First-principles data

Q: What does DFT-r2SCAN give for Re substituting for Si in C40 CrSi2 in P6222 (1 in 18)?
A: The a-axis length is 4.413 Å, the length of lattice vector c is 6.328 Å, the average of the 10 shortest interatomic distances from the doping site is 2.553 Å and the lattice volume change on a per-atom basis is 2.267 %.

Task: estimate the DFT-r2SCAN result for Ti3Al in Pmmn.
Answer: a-axis length 4.650 Å, unit cell dimension b 5.586 Å, length of lattice vector c 5.124 Å, crystallographic density D_x 4.256 g/cm³, ⟨d_NN⟩ 2.782 Å and shortest interatomic distance 2.767 Å
Measurements on Ti3Al (D0_19, P63/mmc) find a density of 4.1 g/cm³.

Q: What does DFT-r2SCAN give for Li at the Ga position (LiGa) (site 1 of 2) in tetragonal BaSrGa2Al2 in P4mm (1 of 8 replaced)?
A: The a-axis length is 4.419 Å, the length of lattice vector c is 8.349 Å, the average of the 4 shortest interatomic distances from the doping site is 2.712 Å and the lattice volume change on a per-atom basis is 2.569 %.

Task: estimate the DFT-r2SCAN result for trigonal Hf5ZrC3N3 in P3m1.
Answer: a-axis length 3.253 Å and length of lattice vector c 15.92 Å

Task: estimate the DFT-r2SCAN result for S substituting for As in In4AsSb3 in P-1 (1 in 4).
Answer: a-axis length 4.205 Å, unit cell dimension b 7.294 Å, length of lattice vector c 7.415 Å, average of the 6 shortest interatomic distances from the doping site 2.867 Å and lattice volume change on a per-atom basis -0.085 %

Task: estimate the DFT-r2SCAN result for orthorhombic ordered Sn0.2Ge0.4Si0.4 in Imm2.
Answer: a-axis length 4.064 Å, unit cell dimension b 4.067 Å and length of lattice vector c 28.91 Å

Q: What does DFT-r2SCAN give for tetragonal TaRu5Al4 in P4/mmm?
A: The a-axis length is 3.042 Å and the length of lattice vector c is 14.95 Å.

Q: What does DFT-r2SCAN give for rhombohedral LaCoO3 in R-3c?
A: The a-axis length is 5.423 Å and the length of lattice vector c is 12.97 Å.
As measured, it has a = 5.433, c = 13.074 Å (rhombohedral perovskite).

Task: estimate the DFT-r2SCAN result for orthorhombic Pd3ZnO6 in Cmmm.
Answer: a-axis length 7.118 Å, unit cell dimension b 9.903 Å and length of lattice vector c 3.113 Å

Q: What does DFT-r2SCAN give for monoclinic Mg4In3Ga2 in C2/m?
A: The a-axis length is 9.637 Å, the unit cell dimension b is 4.467 Å, the length of lattice vector c is 9.453 Å, the crystallographic density D_x is 5.005 g/cm³, the ⟨d_NN⟩ is 2.974 Å and the interaxial angle β in the conventional cell is 108.6 degrees.

Q: What does DFT-r2SCAN give for Be at the In position (BeIn) in thortveitite-type In2Ge2O7 (1 of 6 replaced)?
A: The a-axis length is 6.324 Å, the unit cell dimension b is 9.029 Å, the length of lattice vector c is 4.908 Å, the average of the 6 shortest interatomic distances from the doping site is 2.096 Å and the lattice volume change on a per-atom basis is -3.443 %.

Task: estimate the DFT-PBEsol result for orthorhombic Mo2RhCo5 in Amm2.
Answer: a-axis length 4.083 Å, unit cell dimension b 5.151 Å and length of lattice vector c 8.826 Å

Q: What does r²SCAN+D3(BJ) give for Na at the Ta position (NaTa) in rhombohedral TaS2 in R-3m (1 of 8 replaced)?
A: The a-axis length is 3.443 Å, the length of lattice vector c is 35.22 Å, the average of the 6 shortest interatomic distances from the doping site is 2.561 Å and the lattice volume change on a per-atom basis is 2.514 %.

Q: What does DFT-r2SCAN give for Mg at the In position (MgIn) (site 1 of 4) in tetragonal CaY2In9 in P4/mmm (1 of 18 replaced)?
A: The a-axis length is 4.633 Å, the length of lattice vector c is 13.81 Å, the average of the 12 shortest interatomic distances from the doping site is 3.249 Å and the lattice volume change on a per-atom basis is -0.519 %.

Q: What does DFT-r2SCAN give for Be at the Al position (BeAl) (site 3 of 3) in tetragonal Al6As5Sb in P-4m2 (1 of 12 replaced)?
A: The a-axis length is 4.006 Å, the length of lattice vector c is 17.46 Å, the average of the 4 shortest interatomic distances from the doping site is 2.381 Å and the lattice volume change on a per-atom basis is -2.314 %.

Q: What does DFT-r2SCAN give for VTa4NbC6 in P3m1?
A: The a-axis length is 3.132 Å and the length of lattice vector c is 15.25 Å.